Calculated properties

ScAlO3 [R3c], neutral O vacancy, 70-atom cell | r²SCAN | average nearest-neighbor outward relaxation at the defect site -0.013 Å | max. displacement of host atoms 0.051 Å
RbTl5Cl5Br [Pmmm, No. 47], neutral Cl vacancy (site 1 of 3), 24-atom cell | PBE | average nearest-neighbor outward relaxation at the defect site -0.062 Å | max. displacement of host atoms 0.095 Å
PbCdTe2 [R-3m], neutral Pb-on-Te antisite, 28-atom cell | PBEsol | average nearest-neighbor outward relaxation at the defect site 0.015 Å | max. displacement of host atoms 0.148 Å
AlSnN2H [P-6m2], neutral H vacancy, 30-atom cell | PBEsol | average nearest-neighbor outward relaxation at the defect site 0.150 Å | max. displacement of host atoms 0.150 Å
alpha-TeO2, neutral O vacancy, 24-atom cell | PBEsol | average nearest-neighbor outward relaxation at the defect site -0.131 Å | max. displacement of host atoms 0.256 Å
Hf3Ge2 [P4/mbm, No. 127], neutral Hf vacancy (4-fold site), 30-atom cell | PBEsol | average nearest-neighbor outward relaxation at the defect site -0.033 Å | max. displacement of host atoms 0.179 Å
Al4PAs2Sb [P-42m, No. 111], neutral As-on-Sb antisite defect, 64-atom cell | r²SCAN | average nearest-neighbor outward relaxation at the defect site -0.139 Å | max. displacement of host atoms 0.139 Å
Cu7InO4 [P2/m, No. 10], neutral O vacancy (3-fold site), 24-atom cell | PBE | average nearest-neighbor outward relaxation at the defect site -0.232 Å | max. displacement of host atoms 0.366 Å
In2PAs [P3m1, No. 156], neutral In-on-P antisite defect, 36-atom cell | PBEsol | average nearest-neighbor outward relaxation at the defect site 0.164 Å | max. displacement of host atoms 0.181 Å
Zn2CdMg3Se6 [P3m1, No. 156], neutral Se vacancy (site 2 of 6), 36-atom cell | r²SCAN | average nearest-neighbor outward relaxation at the defect site -0.343 Å | max. displacement of host atoms 0.656 Å
HfPtS4 [C2/m], neutral Pt vacancy, 36-atom cell | r2SCAN+D3(BJ) | average nearest-neighbor outward relaxation at the defect site 0.094 Å | max. displacement of host atoms 0.329 Å
AlSc2N3 [P2/m, No. 10], neutral Sc vacancy (site 3 of 3), 24-atom cell | PBE | average nearest-neighbor outward relaxation at the defect site 0.072 Å | max. displacement of host atoms 0.139 Å
Pt2Al3 [P-3m1], neutral Al-on-Pt antisite, 30-atom cell | PBEsol | average nearest-neighbor outward relaxation at the defect site 0.059 Å | max. displacement of host atoms 0.197 Å
Ru2TaScSi2 [Pmn2_1, No. 31], neutral Ta-on-Ru antisite defect (site 1 of 2), 24-atom cell | PBE | average nearest-neighbor outward relaxation at the defect site 0.146 Å | max. displacement of host atoms 0.295 Å
ZrSeTe [P-6m2, No. 187], neutral Te-on-Se antisite defect, 24-atom cell | PBE+D3(BJ) | average nearest-neighbor outward relaxation at the defect site 0.096 Å | max. displacement of host atoms 0.127 Å
InNiLi2 [F-43m, No. 216], neutral Ni-on-Li antisite defect (next to 4 In and 4 Li), 32-atom cell | PBEsol | average nearest-neighbor outward relaxation at the defect site -0.049 Å | max. displacement of host atoms 0.060 Å